{"formula": "tetragonal RhPtAl2", "sg": "#123", "xc": "GGA-PBEsol", "lowest optical phonon frequency at Γ (imaginary shown as negative) [cm⁻¹]": 103.1}
{"formula": "orthorhombic Li2AgSb", "sg": "#63", "case": "+2.4% equibiaxial strain in (001), other strain components zero", "xc": "PET-MAD-S 1.6 (machine-learned potential)", "lowest optical phonon frequency at Γ (imaginary shown as negative) [cm⁻¹]": 42.40}